{"compound": "reaction MoCl3I(g) → MoCl3(g) + I(g)", "method": "r2SCAN-D4//ωB97X-D3(BJ)", "remark": "not checked against measurements", "BDE(0 K) [eV]": 2.38}
{"compound": "reaction HfOBr2(g) → HfBr2(g) + O(g)", "method": "r2SCAN-D4//ωB97X-D3(BJ)", "remark": "not checked against measurements", "BDE(0 K) [eV]": 7.51}
{"compound": "gas-phase dissociation InMe3(thf) → InMe3 + THF", "system": "thf: tetrahydrofuran", "method": "B2GP-PLYP-D3(BJ)//ωB97X-D3(BJ)", "remark": "not checked against measurements", "BDE(0 K) [eV]": 0.63}
{"compound": "gas-phase dissociation Si(NH2)(NMe2)3 → Si(NH2)(NMe2)2 + NMe2", "method": "B2GP-PLYP-D3(BJ)//ωB97X-D3(BJ)", "remark": "not checked against measurements", "BDE(0 K) [eV]": 4.22}
{"compound": "gas-phase dissociation InMe2(NiPr2) → InMe2 + NiPr2", "method": "PBE0-D3(BJ)//ωB97X-D3(BJ)", "remark": "not checked against measurements", "BDE(0 K) [eV]": 2.51}
{"compound": "the gas-phase dissociation TiCl3(OCH2CF3) → TiCl3 + OCH2CF3", "method": "PBE0-D3(BJ)//ωB97X-D3(BJ)", "remark": "not checked against measurements", "BDE(0 K) [eV]": 3.84}
{"compound": "reaction H2O2(g) → HO2(g) + H(g)", "system": "parent molecule: hydrogen peroxide", "method": "PBE0-D3(BJ)//ωB97X-D3(BJ)", "remark": "not checked against measurements", "BDE(0 K) [eV]": 3.41}
{"compound": "reaction TiClI(g) → TiCl(g) + I(g)", "method": "r2SCAN-D4//ωB97X-D3(BJ)", "remark": "not checked against measurements", "BDE(0 K) [eV]": 3.57}
{"compound": "the gas-phase dissociation MoO2(OMe)2 → MoO2(OMe) + OCH3", "method": "CCSD(T)//ωB97X-D3(BJ)", "remark": "not checked against measurements; some of this molecule's thresholds have a large triples correction", "BDE(0 K) [eV]": 4.20}
{"compound": "reaction TeF2(g) → TeF(g) + F(g)", "method": "ωB97M-V//ωB97X-D3(BJ)", "remark": "not checked against measurements", "BDE(0 K) [eV]": 3.62}
{"compound": "gas-phase dissociation Sn(acac)2 → Sn(acac) + acac", "system": "acac: acetylacetonato", "method": "r2SCAN-D4//ωB97X-D3(BJ)", "remark": "not checked against measurements", "BDE(0 K) [eV]": 3.55}
{"compound": "gas-phase dissociation SiBr(OMe) → Si(OMe) + Br", "method": "r2SCAN-D4//ωB97X-D3(BJ)", "remark": "not checked against measurements", "BDE(0 K) [eV]": 3.97}
{"compound": "gas-phase dissociation BMe2(OCH2CF3) → BMe(OCH2CF3) + CH3", "method": "PBE0-D3(BJ)//ωB97X-D3(BJ)", "remark": "not checked against measurements", "BDE(0 K) [eV]": 4.30}
{"compound": "gas-phase dissociation SnF4(NMe3) → SnF4 + NMe3", "method": "PBE0-D3(BJ)//ωB97X-D3(BJ)", "remark": "not checked against measurements", "BDE(0 K) [eV]": 1.42}
{"compound": "the gas-phase dissociation Zn(nBu) → Zn + nBu", "method": "B2GP-PLYP-D3(BJ)//ωB97X-D3(BJ)", "remark": "not checked against measurements", "BDE(0 K) [eV]": 0.46}
{"compound": "gas-phase Ru(NH2)3 fragmentation yielding Ru(NH2)2 and NH2", "method": "r2SCAN-D4//ωB97X-D3(BJ)", "remark": "not checked against measurements; a ground state's spin is unsure", "BDE(0 K) [eV]": 3.30}